DFT results

crystal, space group, system, theory, remark, result
As1 Ga7 P3 Sb3, "P1, No. 1", "neutral P monovacancy (site 1 of 3), 42-atom supercell, elemental reference states", vdW-DF2, doubtful: it includes the strain energy of another functional's geometry, defect formation enthalpy ΔHf 2.10 eV
Mg1 O4 Sn1 Zn2, "Cm, No. 8", -, DFT-LDA, doubtful, harmonic average of the effective mass of holes over crystal directions 2.204 m₀